Computed values

(001) cubic ScN surface, 9.0 Å film by PBEsol -> γ_surf 1.45 J m-2
MnP, film with its surfaces parallel to the (100) planes, about 8 Å thick, with B for the outermost P by PBE -> ⟨dNN⟩ 2.171 Å, thickness t measured between outermost atomic centres 5.775 Å, substituent–host NN distance in the slab 2.091 Å
(110) Fe5Co4Ni surface (space group P4/mmm, #123), 5.9 Å film by r2SCAN -> E_vac − EF 4.97 eV
MgCd2SSe2 (space group Imm2), Br substituting for S, under -1.2% of biaxial strain in the (001) plane (on the ordered crystal's own axes), 1 in 5 by PBE -> unit-cell edge length a 4.209 Å, unit-cell parameter b 12.64 Å, c-axis lattice parameter 6.286 Å, mean dopant–neighbour distance over the 4 closest atoms 2.877 Å, atomic volume change ΔΩ/Ω0 2.570 %
(100) Pb6S5Se surface (space group C2/m, #12), 19.2 Å film by MACE-MPA-0 (machine-learned potential) -> γ_surf 0.30 J m-2
(010) Sn2Si2Ge3C surface (space group Cm, #8), 5.8 Å film by PBE (remark: doubtful) -> DOS within ~0.2 eV of EF 0.295 states/eV per atom
(010) TaNbO5 surface (space group P2_1/m, #11), 3.8 Å film by PBE -> E_vac − E_VBM 6.74 eV
SiO2 (space group Pna21), (010) surface, 17.8 Å film by LDA -> CBM depth below vacuum 4.09 eV [measured: SiO2 (amorphous): electron affinity 0.9 eV (300 K, approximate)]
(100) LaAu2Si2 surface (space group I4/mmm, #139), 8.8 Å film by r2SCAN -> E_vac − EF 4.03 eV
Ta3NbO10 (space group Amm2), N substituting for O (site 3 of 6), 1 in 20 by LDA -> net spin magnetic moment per cell 1 μ_B, largest local spin magnetic moment μ_spin 0.606 μ_B
NaAgCo2O4 (space group C2/m, #12) by HSE06 -> calculated minimum direct band gap 3.344 eV
Cd2SbPS6, neutral vacancy on the S sublattice (3-fold site) in a sheet, 30-atom cell by HSE06 (remark: doubtful) -> CBM depth below vacuum 4.06 eV
δ-MoN (space group P6_3mc, #186) by r2SCAN -> DOS within ~0.4 eV of EF 0.359 states/eV per atom
Ge3Si13 (space group P1, #1) by r2SCAN -> unit-cell edge length a 3.877 Å, unit-cell parameter b 6.713 Å, c-axis lattice parameter 12.83 Å
Na14Mn2O9 (space group P-3), neutral Na vacancy (site 3 of 3), 25-atom cell by r2SCAN -> net spin magnetic moment per cell 9 μ_B, largest local spin magnetic moment μ_spin 4.307 μ_B
Hg2Mg5ZnS4Te4 (space group P1, #1) by PBEsol -> density ρ 4.644 g/cc, ⟨dNN⟩ 2.527 Å, unit-cell edge length a 7.460 Å, unit-cell parameter b 8.465 Å, c-axis lattice parameter 8.466 Å, mean nearest-neighbour (NN) distance of zinc for a coordination number of 4 2.491 Å